Computed values

a-Si₃N₄ surface bearing 4.3 NH₂ groups and 4.3 NH groups per nm², reaction Ru(tmm)(CO)3 → Ru(tmm)(CO)2* + CO (Ru(tmm)(CO)3 = tricarbonyl(trimethylenemethane)ruthenium) at a full inhibitor layer of methanesulfonic acid (bound by MeSO3H + NH2* → CH3SO3* + NH3; 3.4 per nm²), less one molecule per cell,, 1.16 nm² cell by rev-vdW-DF2//r2SCAN+rVV10 (remark: not checked against measurements; an unconfirmed saddle; its edge-sharing tetrahedra may be unusually reactive; one patch of a glass that a learned potential made; the slab has a lower form) => apparent barrier (transition state vs. separated reactants) 1.43 eV, transition-state energy relative to the adsorbed state 2.02 eV, shift of the transition-state energy by the inhibitor, inhibited less uninhibited surface, each at its best site 0.45 eV
amorphous phase of In-Ga-Zn-O with 3:2:1 cation stoichiometry, O atom (bonded to 2 In, 1 Ga and 1 Zn; 3.33 Å from the defect) at an O vacancy (charge 0; the missing O was bonded to 3 In and 1 Ga; nearest metals In at 1.4 Å, Ga at 2.1 Å, In at 2.3 Å, In at 2.6 Å and Zn at 3.3 Å) by r²SCAN (remark: such values missed their lab check; a learned potential made the glass; it may ionize in a larger cell) => NQCC C_Q for ¹⁷O -2.80 MHz, asymmetry parameter η of the electric field gradient tensor 0.59
CCHCH₂CCCH₂CH₂CO* + O* -> CCHCHCCCH₂CH₂CO* + OH* on Ru (0001) by rev-vdW-DF2 => TS C···H distance (bond cleavage) 1.46 angstrom, dTS(H-O), forming bond 1.19 angstrom, imaginary frequency of the transition state (magnitude, rigid slab) 1468 cm⁻¹, net Bader charge of the adsorbate at the transition state -1.90 e, E_ZPE(TS) − E_ZPE(IS) -0.18 eV
bare W(110) surface, reaction MeSO3H → CH3O3S* + H* (by C-H scission; MeSO3H = methanesulfonic acid), 1.13 nm² cell, gas at 10 Pa by transition-state theory on optB88-vdW//r2SCAN+rVV10 (remark: r2SCAN+rVV10 missed its lab check on sticking probabilities; a lower path may exist; a lower, reacted state exists; assumes that the H is carried off; with estimated vibrations) => log10 of the net rate per site in s⁻¹ at 150 °C, for this reaction in the absence of competing ones 3.7, log10 of the net rate per site in s⁻¹ at 250 °C, for this reaction in the absence of competing ones 3.0, log10 of the net rate per site in s⁻¹ at 350 °C, for this reaction in the absence of competing ones 2.4, log10 of the net rate per site in s⁻¹ at 450 °C, for this reaction in the absence of competing ones 2.0
isolated system of one neutral hydrogen atom and one neutral lanthanum atom, lowest electronic state found, head-on collision, by centre-of-mass energy by scalar-relativistic MP2 (remark: not checked against measurements; less sure, as one determinant describes the pair poorly) => turning-point distance for a collision energy of 3000 eV 0.116 angstrom
Al(N(CH3)2)2I adsorbed on Al-terminated θ-CuAl2(001) by rev-vdW-DF2 (remark: this method missed its lab check on binding energies) => ΔG_ads (harmonic approximation, 200 °C, 10 Pa) -1.21 eV, ΔG_ads (harmonic approximation, 300 °C, 10 Pa) -0.88 eV, ΔG_ads (harmonic approximation, 400 °C, 10 Pa) -0.55 eV
dipolar dissociation (DD) channel e⁻ + NiCl(NH₂) → [NH₂]⁻ + [NiCl]⁺ + e⁻ (gas phase) by PBE0-D3(BJ)//ωB97X-D3(BJ) (remark: not checked against measurements) => thermochemical threshold at 0 K 11.69 eV
α-AlF₃(011̄2) at the pentacoordinated surface site, ligand transfer F* + GeCl4 → Cl* + GeFCl3, which hands Cl to a top Al atom (originally bonded to 5 F), 1.92 nm² cell by HSE06-D3(BJ)//r2SCAN+rVV10 (remark: not checked against measurements; the ligand ends on another atom) => ΔEr from isolated reactants to desorbed products 0.42 eV, desorption energy (E_des) of the gas-phase product 0.70 eV
adsorbed CFO on Cu(111) by r2SCAN+rVV10//rev-vdW-DF2 (remark: the same calculation in rev-vdW-DF2 missed its lab check) => formation energy relative to H₂O(g), CH₄(g), HF(g) and H₂(g) 2.46 eV
amorphous HfO₂ surface with an OH density of 6.7 nm⁻², reaction O-H* + Hf(MeCp)2Me(OMe) → O-Hf(MeCp)2(OMe)* + CH4 (Hf(MeCp)2Me(OMe) = methoxo(methyl)bis(methylcyclopentadienyl)hafnium) at a full inhibitor layer of aniline (bound by aniline + OH* → C6H6N* + H2O; 4.2 per nm²), less one molecule per cell,, 1.19 nm² cell by optB88-vdW//r2SCAN+rVV10 (remark: not checked against measurements; a surface atom is drawn up, over an unknown barrier; an unconfirmed saddle; one patch of a glass that a learned potential made) => apparent barrier (transition state vs. separated reactants) 1.19 eV, transition-state energy relative to the adsorbed state 2.32 eV, shift of the transition-state energy by the inhibitor, inhibited less uninhibited surface, each at its best site 1.84 eV
amorphous phase of In-Ga-Zn-O with 4:2:3 cation stoichiometry, O atom (bonded to 1 In and 2 Zn; 3.48 Å from the defect) at an O vacancy holding two H (charge +2; as one H on metal and a hydroxyl; the missing O was bonded to 3 In; nearest metals In at 2.0 Å, In at 2.2 Å, In at 2.2 Å, Ga at 3.0 Å and Zn at 3.1 Å) by LAK on r2SCAN geometries (remark: such values missed their lab check; a learned potential made the glass) => NQCC C_Q for ¹⁷O 4.12 MHz
amorphous InGaZnO4, Zn atom (with a share of the trapped electrons; neighbours O at 2.01 and 2.12 Å; nearest metal Zn at 2.44 Å; 1.78 Å from the defect) at an O vacancy (charge 0; the missing O was bonded to 1 Ga and 2 Zn; nearest metals Zn at 1.8 Å, Zn at 2.4 Å, Ga at 3.5 Å, Zn at 3.6 Å and Zn at 3.6 Å) by r²SCAN (remark: such values missed their lab check; a learned potential made the glass; it may ionize in a larger cell; includes a lasting rearrangement of the glass) => C_Q(⁶⁷Zn) 36.1 MHz, asymmetry parameter η of the electric field gradient tensor 0.70
pseudomorphic W on Ti(0001) by PBEsol (remark: the same calculation in r2SCAN+rVV10 missed its lab check on wetting; the slab's magnetism may be an artefact) => film growth energy per atom for ML 1 with unstrained bulk metal as the reference (negative sign = wetting) 0.68 eV, ΔEf (ML 2) per atom vs. unstrained bulk metal 0.30 eV, ΔEf (ML 3) per atom vs. unstrained bulk metal 0.38 eV, change in surface energy on adding the first monolayer, relative to the bulk metal 1.50 J m-2, first-layer binding energy per atom with respect to isolated gas-phase atoms (positive if bound) 8.46 eV, burial energy per atom of the first monolayer, below the substrate's top layer -0.47 eV
wurtzite GaN (space group P63mc), Cd on Ga's site by DD-RSH-CAM (remark: this method missed its lab check) => transition level ε(+/0) measured from the VBM 0.38 eV, transition level ε(+/0) measured down from the CBM 3.26 eV, transition level ε(0/-) measured from the VBM 0.90 eV, transition level ε(0/-) measured down from the CBM 2.73 eV [observed: GaN (P63mc): defect level above the valence band = 550 meV (for Cd, acceptor on Ga site, low concentration), defect level above the valence band = 0.5 eV (for Cd, acceptor, approximate, from broad PL band assuming conduction band to acceptor recombination, photoluminescence)]
Ag (space group Fm-3m), F trapped at a vacancy, F next to 12 Ag, including the vacancy's formation, F taken from F2 gas by r²SCAN (remark: not checked against measurements; it has a very soft mode at the vacancy, so its vibrations are rough) => ZPE-corrected solution energy -1.75 eV
vacancy-compensated Yb-doped HfO₂ (monoclinic, P21/c) with 12.5% Yb on cation sites and 3.12% vacancies on O sites, stress-free, one quasi-random Hf28Yb4O62 cell by r2SCAN+rVV10 => lattice parameter β of the monoclinic cell 99.3 degrees, unit-cell volume per cation site 34.92 Å3